Simulation summary

r2SCAN with HSE06 band edges run on LiNbO3-type zinc tin trioxide [R3c], Sn-site Al (Al_Sn) finished: acceptor ionization energy (-/0) = 0.97 eV, charge-state transition level (-/0) under the CBM = 2.17 eV
DD-RSH-CAM run on P₃Sr [C2/m], P-site Ge (Ge_P), 4i Wyckoff site with reduced coordinates (0.42, 0, 0.13) finished: acceptor ionization energy (-/0) = 0.04 eV, charge-state transition level (-/0) under the CBM = 0.94 eV